DFT results

Compound	Case	Functional	Remark	Local moment on the Si atom (charge +1, in its PAW sphere) [μB]
rhombohedral LaAlO3	interstitial silicon atom	r2SCAN	the spin is unsure; a lower state may be missing	0.18